WC predicts that tetragonal ordered W₀.₅Mo₀.₅Ru [P4/mmm] (remark: doubtful: it includes the strain energy of another functional's geometry) has an E_form of 0.1 eV per atom. MACE-MPA-0 (machine-learned potential) predicts that tetragonal SnCeO₄ [P4/mmm] (1 + 1 superlattice) has an E_form of -2.5 eV per atom. MACE-MPA-0 (machine-learned potential) gives hexagonal CuGdSi [P6₃/mmc] an E_form of -0.7 eV per atom. r²SCAN gives La2Lu2SiGeO [P4/mmm] (2 + 2 superlattice) an E_form of -1.5 eV per atom. PET-MAD-S 1.6 (machine-learned potential) gives trigonal WMoVSi₃C₆ [P3m1] (2 + 2 superlattice) an E_form of 0.1 eV per atom. RPA@r2SCAN gives GeAs [I4mm] an E_form of 0.1 eV per atom. r²SCAN predicts that rhombohedral CoSr₂Ge [R3m] has an E_form of -0.2 eV per atom. r2SCAN-L predicts that orthorhombic CuBaAs [Cmcm] (remark: doubtful: it includes the strain energy of another functional's geometry) has an E_form of -0.8 eV per atom.